{"formula": "antifluorite potassium sulfide", "case": "(111) surface, 4.3-Å-thick slab", "xc": "LAK", "electron affinity χ [eV]": 1.14}
{"formula": "diamond-cubic Ge", "sg": "Fd-3m", "case": "P substituting for Ge, 1 in 32", "xc": "DFT (PBE)", "density of states N(E) averaged over approximately EF ± 0.4 eV [states/eV per atom]": 0.125}
{"formula": "MnZnAl4Te8", "sg": "P1, #1", "case": "neutral aluminum vacancy (site 2 of 2), 28-atom supercell, referenced to the pure elements", "xc": "DFT (PBEsol)", "formation energy E_f [eV]": 2.50}
{"formula": "Mg5CdO6", "sg": "C2/m", "case": "neutral Mg vacancy (site 2 of 3), 36-atom cell, from the pure elements", "xc": "RPBE", "remark": "doubtful: it includes the strain energy of another functional's geometry", "formation energy E_f [eV]": 7.54}
{"formula": "Heusler ScCu2In", "sg": "Fm-3m, #225", "xc": "DFT (PBE)", "density of states N(E) averaged over approximately EF ± 0.2 eV [states/eV per atom]": 0.378, "average vF [10⁵ m/s]": 6.023}
{"formula": "Nb4TaC4N", "sg": "Amm2", "xc": "PET-MAD-S 1.6 (machine-learned potential)", "average volume per atom [Å3/atom]": 11.5}
{"formula": "Zn4GeSiO8", "sg": "I-4, #82", "case": "neutral zinc self-interstitial, supercell of 28 atoms", "xc": "LAK", "theoretical maximum gap around the Fermi energy [eV]": 2.066, "theoretical E_gap (HOMO-LUMO) [eV]": 2.066}
{"formula": "LaPt5", "sg": "P6/mmm, #191", "xc": "DFT (PBE)", "density of states N(E) averaged over approximately EF ± 0.4 eV [states/eV per atom]": 0.652}
{"formula": "CuPt-ordered Ga2PAs", "sg": "R3m", "case": "(11-20) surface, 4.0 Å film", "xc": "WC", "electron affinity χ [eV]": 3.70}
{"formula": "zincblende Sn0.5Ge0.5", "xc": "GFN1-xTB (tight binding)", "average volume per atom [Å3/atom]": 28.3}
{"formula": "Sc2AlN3", "sg": "Immm, #71", "case": "(001) surface, 18.3-Å-thick slab", "xc": "DFT (PBEsol)", "mean nearest-neighbour distance [Å]": 2.095, "film thickness (nucleus to nucleus) [Å]": 16.57, "minimum nearest-neighbour distance [Å]": 1.966}
{"formula": "titanium nitride (TiN)", "case": "(110) surface, 10.3-Å-thick slab", "xc": "DFT (PBEsol)", "theoretical electronic band gap [eV]": 0.00, "expt.": "bulk TiN (rock-salt (B1), Fm-3m): band gap = 0 eV (a metal, no gap)"}
{"formula": "In2Ga3AlN6", "sg": "Pm", "case": "neutral Ga vacancy (site 2 of 3), 24-atom cell, from the pure elements", "xc": "PET-OMat-S (machine-learned potential)", "formation energy E_f [eV]": 6.47}
{"formula": "MnP-type platinum silicide", "case": "(010) surface, 7.2-Å-thick slab", "xc": "DFT (PBEsol)", "density of states N(E) averaged over approximately EF ± 0.4 eV [states/eV per atom]": 0.393}
{"formula": "Mo2As2O", "sg": "R-3m", "case": "(0001) surface, 12.6 Å film", "xc": "DFT (PBE)", "theoretical electronic band gap [eV]": 0.00}
{"formula": "ordered In0.5Ga0.5S", "sg": "R3m, #160", "case": "2D slab, 1 layer thick", "xc": "SCAN", "theoretical lowest direct band-gap energy E_dir [eV]": 2.443}